Computed values

[r²SCAN] In-Ga-O in the amorphous phase (In:Ga at. ratio 3:1), In atom (bonded to 5 O at 2.05 to 2.24 Å), defect-free quenched configuration #7 (remark: such values missed their lab check, which had only other elements; a learned potential made the glass): ¹¹⁵In quadrupolar coupling constant C_Q = -267 MHz, quadrupole asymmetry parameter η = 0.58
[ωB97X-D3(BJ)] gas-phase protolysis Ir(acac)(cod) + (CH3)2NNH2 → Ir(CH3N(CH3)NH)(cod) + Hacac, Hacac: acetylacetone (enol), acac: acetylacetonate, cod: 1,5-cyclooctadiene: length of the newly formed Ir–N bond in the first product = 2.02 angstrom, Ir-N Mayer BO (bond formed, product 1) = 1.23, Hirshfeld atomic charge of iridium in product 1 = 0.15 e, length of the newly formed H–O bond in the second product = 1.01 angstrom, second-product Mayer bond order for the newly created H–O bond = 0.86
[rev-vdW-DF2] surface reaction MoCl4_ads → MoCl3_ads + Cl_ads on tetragonal MoSi2(110) terminated by both Mo and Si atoms (remark: this method puts whole depositions too far uphill): Δ_rE for separately adsorbed species = 0.39 eV
[harmonic transition-state theory on rev-vdW-DF2] the reaction SiH3CH3* → CH3* + SiH3* on Ni/Si-terminated NiSi(111) precovered with 2.6 Si per nm², 1.16 nm² cell (remark: this method missed its lab check on clean surfaces' barriers): log10 of the rate constant of the forward reaction in s⁻¹ at 200 °C = -4.3, log10 of the rate constant of the forward reaction in s⁻¹ at 300 °C = -1.9, log10 of the rate constant of the forward reaction in s⁻¹ at 400 °C = -0.1, lg(k_rev/s⁻¹) at 300 °C, site-normalised, unit coverages = -8.1, log10 of the reactive sticking coefficient at 300 °C = -13.9
[HSE06-D3//r²SCAN+rVV10] W(CO)6 at the H-terminated 4H-SiC(0001) surface, one H atom per topmost Si, intact molecule, surface coverage 1.02 nm^-2 (remark: not checked against measurements): adsorption energy, negative when adsorption is favourable = -0.45 eV
[rev-vdW-DF2//r²SCAN+rVV10] Ru(10-10) with 1.1 Cl/nm² on the terrace, etch step *RuO3 + *Cl → RuO3Cl(g) (the Ru is an adatom, and takes Cl from the terrace), 0.92 nm^2 surface supercell (remark: not checked against measurements; its electronic state is in doubt; r2SCAN+rVV10's magnetism here may be an artefact; the open-shell product is less sure): reaction energy to the separated products = 7.82 eV, energy of the desorbed gaseous product relative to its adsorbed state = 7.67 eV
[r²SCAN] zinc blende InP, interstitial hydrogen atom adjacent to nitrogen incorporated on the phosphorus sublattice, charge 0, C3v symmetry, atom: the defect's H, with 1 N as neighbours: single-atom spring constant k_max along the stiffest direction with all other atoms clamped = 32.3 eV/Å², self-force constant along the middle principal axis with the rest of the lattice frozen = 2.75 eV/Å², minimum principal value of the onsite force-constant tensor Φ_ii (all other atoms clamped) = 2.75 eV/Å², decrease in harmonic zero-point energy on replacing hydrogen with deuterium = 83 meV
[LAK + Landauer transport] H at the Σ5 (310)[001] symmetric tilt boundary in body-centred cubic W, interstitial site, solute coverage 6.3 atoms/nm² (remark: the same calculation in r2SCAN missed its lab check on pure metals' clean boundaries; the functionals differ widely on the added resistance; may not be converged): change in specific resistance relative to the clean grain boundary = 0 fΩ m², resistance-area product = 1.28 fΩ m², ⟨R⟩, average electron reflection probability = 49.5 %, Landauer G/A = 0.3867 ×10¹⁵ S/m²
[r²SCAN+rVV10 with PBEsol's Born charges and ε∞] rutile TiO2 with 1 C for Ti in 16 formula units, stress-free, space group Cm, the ideal rutile cell's axes a ≤ b, single domain at 0 K and fixed strain (remark: this method missed its lab check; functionals disagree over twofold along one direction; the cell is polar, so this may be a frozen ferroelectric's response; undoped rutile TiO2 comes out much too soft): average static dielectric constant = 158, ε_s along a = 132, zero-frequency dielectric constant for E ∥ b = 130, zero-frequency relative permittivity for E ∥ c = 211
[r²SCAN-D4/SMD//B3LYP-D4 with 12 explicit outer waters] [Mo(H2O)6]³⁺(aq) + C6H4O2²⁻(aq) ⇌ [Mo(C6H4O2)(H2O)4]⁺(aq) + 2 H2O, ligand, in any protonation state: catecholate (remark: the same calculation in ωB97M-V/SMD missed its lab check; the method's mean absolute error on like measurements is 2.9 log units): log stability constant (log₁₀ K) at 25 °C = 21.4
[PBEsol ΔSCF on r²SCAN+rVV10 geometries] hydroxylated hexagonal La2O3(0001) (10.0 OH/nm²), O atom (in C5H7O2; bonded to C, and to La of the surface) of reacted acetylacetone (enol) (split into C5H7O2 (on La) and H (on O)), 0.83 nm⁻² coverage (remark: not checked against measurements; one of several forms of this termination; the surface is metastable, as it has a lower form; other products may be lower; a little less sure, as it converged slowly): O 1s binding energy minus that of O bonded to C in gaseous acetylacetone = -2.20 eV
[ωB97M-V/C-PCM//B3LYP-D4] aqueous-phase scission of the silicon–germanium bond in Si(GeH3)(OH)2-GeH3 (a molecular model for SiGe) by HF, no further explicit waters, etchant at 1 mol/L, an alternative to the lowest path found, dissociative path (remark: this method missed its lab check; ωB97M-V's barriers for Ge and SiGe are far above those from measured etch rates): Gibbs free energy barrier at 25 °C (largest rise from the reactants or any preceding minimum) = 181.1 kJ/mol